{"formula": "Pd8CuSi2", "sg": "C2/m", "xc": "r²SCAN", "elastic constant C11 [GPa]": 189, "elastic constant C12 [GPa]": 146, "elastic constant C13 [GPa]": 130, "elastic constant C22 [GPa]": 235, "elastic constant C23 [GPa]": 167, "elastic constant C33 [GPa]": 210}
{"formula": "Pt2AuGa4", "sg": "No. 12", "xc": "r²SCAN", "elastic constant C11 [GPa]": 135, "elastic constant C12 [GPa]": 121, "elastic constant C13 [GPa]": 91.2, "elastic constant C22 [GPa]": 131, "elastic constant C23 [GPa]": 90.3, "elastic constant C33 [GPa]": 273}